formula; space group; system; method; remark; result
trigonal GaIn3Se3S; No. 156; (0001) in-plane biaxial strain of +0.5%; PBE+D3(BJ); -; "directionally averaged hole effective mass (harmonic mean) 0.128 m0; ΔE vs. the undeformed cell 0.349 meV per atom; mean in-plane normal stress in the tension-positive convention 0.432 GPa"
trigonal PbSi4C5; No. 156; -; PBE+D3(BJ); -; directionally averaged hole effective mass (harmonic mean) 0.619 m0
ZnSnO2; P4mm; at 1.5 GPa; rev-vdW-DF2; doubtful; directionally averaged hole effective mass (harmonic mean) 0.920 m0
rock-salt CsF; -; -; r²SCAN; -; directionally averaged hole effective mass (harmonic mean) 2.002 m0
GeTiO4; P-421m; on the lattice of GeSiO4; RPBE; -; directionally averaged hole effective mass (harmonic mean) 1.526 m0
α-FePO4; No. 152; -; GGA-PBE; "not the ground state; doubtful"; directionally averaged hole effective mass (harmonic mean) 3.683 m0
monoclinic InGa2AlS6 (indium gallium aluminum sulfide); No. 8; -; PBEsol+D3(BJ); doubtful; directionally averaged hole effective mass (harmonic mean) 1.032 m0
orthorhombic In6P5As; No. 21; -; GGA-PBE; doubtful: the gap is so narrow that the bands may be inverted; directionally averaged hole effective mass (harmonic mean) 0.062 m0
orthorhombic AlCsBrF2; No. 44; -; PBEsol+D3(BJ); doubtful; directionally averaged hole effective mass (harmonic mean) 6.022 m0
monoclinic InGa3Al2N6 (indium gallium aluminum nitride); No. 8; (001) in-plane biaxial strain of +1.5%; GGA-PBE; -; "directionally averaged hole effective mass (harmonic mean) 0.565 m0; ΔE vs. the undeformed cell 5.987 meV per atom; mean in-plane normal stress in the tension-positive convention 5.309 GPa"
tetragonal ScInAl2N4 (scandium indium aluminum nitride); No. 123; -; r²SCAN; doubtful; directionally averaged hole effective mass (harmonic mean) 0.485 m0
rhombohedral KLaO2 (potassium lanthanum oxide); No. 166; -; MS2; -; directionally averaged hole effective mass (harmonic mean) 1.586 m0
Cu2InAlO4; P312; -; revPBE+D3; doubtful; directionally averaged hole effective mass (harmonic mean) 3.056 m0
monoclinic Sn2GeSiO8; No. 6; (001) in-plane biaxial strain of +1.5%; GGA-PBEsol; -; "directionally averaged hole effective mass (harmonic mean) 1.522 m0; ΔE vs. the undeformed cell 4.114 meV per atom; mean in-plane normal stress in the tension-positive convention 4.492 GPa"
trigonal In3GaAl2N6 (indium gallium aluminum nitride); No. 156; -; r²SCAN; -; directionally averaged hole effective mass (harmonic mean) 0.460 m0
rhombohedral LaBiAl2O6 (lanthanum bismuth aluminum oxide); No. 155; -; LAK; -; directionally averaged hole effective mass (harmonic mean) 1.931 m0